Computed values

* reaction Ru(cymene)(chd)* → Ru(cyclo[CH2CHCHCHCHCH])(cymene)* + H* on Ru(10-15), chd: 1,3-cyclohexadiene, cymene: p-cymene: r2SCAN+rVV10//rev-vdW-DF2 (remark: the same calculation in rev-vdW-DF2 missed its lab check) activation energy from the adsorbed reactant 0.05 eV, apparent activation barrier, referenced to the gas-phase reactant -6.35 eV
* decomposition of chemisorbed or physisorbed CH3CH to surface-bound CH3C and H on Al/Co-terminated CoAl(110): optB88-vdW//rev-vdW-DF2 (remark: the same calculation in rev-vdW-DF2 missed its lab check) activation energy from the adsorbed reactant 0.01 eV
* 1,3-CHD_ads → cyclo[CH2CHCHCHCHCH]_ads + H_ads on the (211) facet of Rh, chd: 1,3-cyclohexadiene: optB88-vdW//rev-vdW-DF2 (remark: the same calculation in rev-vdW-DF2 missed its lab check) activation energy from the adsorbed reactant 0.52 eV, apparent activation barrier, referenced to the gas-phase reactant -2.36 eV
* reaction HMe-amd* → Me-amd* + H* on Cu(111), HMe-amd: N,N'-dimethylacetamidine, Me-amd: N,N'-dimethylacetamidinate: RPBE//rev-vdW-DF2 activation energy from the adsorbed reactant 1.08 eV, apparent activation barrier, referenced to the gas-phase reactant 1.18 eV
* dissociation of adsorbed SiH2OH into adsorbed SiH2 and OH on the Si-terminated Mo3Si(110) surface: r2SCAN+rVV10//rev-vdW-DF2 (remark: the same calculation in rev-vdW-DF2 missed its lab check) activation energy from the adsorbed reactant 0.36 eV
* the reaction CH3I* → CH3* + I* on Mo(110): r2SCAN+rVV10//rev-vdW-DF2 (remark: the same calculation in rev-vdW-DF2 missed its lab check) activation energy from the adsorbed reactant 0.24 eV, apparent activation barrier, referenced to the gas-phase reactant -1.18 eV
* cyclo[CH(SiH2)CHCHCHCH]* dissociation to (Cp)* and SiH2* over Si-terminated C49 TiSi2(021) (indexed with a < c < b): rev-vdW-DF2 (remark: this method missed its lab check) activation energy from the adsorbed reactant 0.65 eV
* the reaction CH3CHCH* → CH2CHCH* + H* on Si-terminated tetragonal WSi2(112): RPBE//rev-vdW-DF2 activation energy from the adsorbed reactant 1.04 eV